rigid-ion Morse (force field) run on manganese nickel titanium oxide Mn3NiTi2O8 [No. 166] (remark: not the ground state) finished: Voigt–Reuss–Hill shear modulus = 67.79 GPa, aggregate Young's modulus Y (VRH) = 175.3 GPa, highest phonon frequency at q = 0 for the cell used in the calculation = 803.1 cm^-1, Ni2TiO4–Mn2TiO4 mixing energy (Fd-3m endmembers as reference) = 9.14 meV atom⁻¹, ν_VRH = 0.293, polycrystalline longitudinal elastic wave velocity v_l = 7.068 km/s
SevenNet-l3i5 (machine-learned potential) run on SnCaZn2Hf4O12 [No. 71] finished: Voigt–Reuss–Hill shear modulus = 76.60 GPa, aggregate Young's modulus Y (VRH) = 200.5 GPa, highest phonon frequency at q = 0 for the cell used in the calculation = 755.7 cm^-1, ν_VRH = 0.309, polycrystalline longitudinal elastic wave velocity v_l = 5.914 km/s, v_t (polycrystal) = 3.112 km/s
PET-OMat-S (machine-learned potential) run on Mn3CuAs2 [P4mm] finished: Voigt–Reuss–Hill shear modulus = 26.97 GPa, aggregate Young's modulus Y (VRH) = 75.58 GPa, elastic constant C11 = 167.6 GPa, elastic constant C12 = 112.1 GPa, elastic constant C13 = 79.93 GPa, elastic constant C33 = 276.8 GPa
SevenNet-0 (machine-learned potential) run on ordered Sn0.5Ge0.5WO5 [No. 6] finished: Voigt–Reuss–Hill shear modulus = 22.07 GPa, aggregate Young's modulus Y (VRH) = 47.60 GPa, highest phonon frequency at q = 0 for the cell used in the calculation = 922.5 cm^-1